Calculated properties

Si dangling bond (backed by three N) near the interface of SiO2 on Si3N4, at a depth of 6.8 Å in amorphous Si$_{3}$N$_{4}$ from interface 1
functional: r²SCAN
remark: one site in one model; shallow levels aren't counted; a lower state of another sort isn't counted
stable charge with the Fermi level at the VBM of amorphous Si3N4: 1 e
stable charge with the Fermi level at the CBM of amorphous Si3N4: -1 e